Simulation summary

Formula  Space group  System  Theory  Remark  γ_surf [J/m²]
orthorhombic ScHf₃ intermetallic  Cmcm, #63  (110)-oriented surface  r2SCAN  -  2.02
orthorhombic ClLiO₄(112) slab  Cmcm, #63  -  r2SCAN+rVV10  -  0.29
cubic AsCoS(201) slab  P2₁3, #198  spin polarization neglected  r2SCAN+rVV10  -  1.85
orthorhombic CaZn₁₀Al₂ intermetallic  Fmmm, #69  (111)-oriented surface  r2SCAN  -  0.85
monoclinic BaIrO3  C2/m  (201) surface  r2SCAN  -  0.90
tetragonal zinc indium tin arsenide ZnIn₂SnAs₄(211) slab  I-42m, #121  -  r2SCAN  -  0.68
hexagonal calcium chromium sulfide Ca₃CrS₅(10-11) slab  P6₃/mcm, #193  -  r2SCAN  perhaps lowered by a distortion  0.60
rhombohedral As₄HgIn₄Se(0001) slab  R3m, #160  -  r2SCAN+rVV10  -  0.66
orthorhombic HoPt₄ intermetallic  Imma, #74  (001)-oriented surface  r2SCAN  -  1.91
hexagonal zirconium indium antimonide Zr₁₀In₃Sb₃(0001) slab  P-62m, #189  -  r2SCAN  -  1.45
trigonal rubidium copper selenide RbCu₃Se₂(0001) slab  P-3m1, #164  -  r2SCAN  may be polar  0.60
AuSiP  R3m  (01-12) surface  r2SCAN+rVV10  may be polar  1.22